Simulation summary

crystal & system & theory & remark & Hf 4f7/2 binding energy shift relative to the substrate peak [eV] & Hf 4f7/2 BE shift from the substrate line (initial-state part only) [eV] & ΔBE_final(Hf 4f7/2) vs. substrate peak [eV] \\
\hline
amorphous HfO$_2$ with a surface OH density of 6.7 nm⁻² & surface Hf atom (bonded to 6 O, and to Cl of the adsorbate; 3.1 Å below the adsorbate-free surface's top heavy atom) beside the adsorbed product of the step O-H* + ZrCl4 → O-ZrCl3* + HCl, coverage 0.84 × 10¹⁴ cm⁻² & r2SCAN ΔSCF on r2SCAN+rVV10 geometries & its lab check passed, but had no case like this; one small patch, and a learned potential made the glass; the product may have lower forms; less sure for a transition metal in a compound & 0.53 & 0.48 & 0.05 \\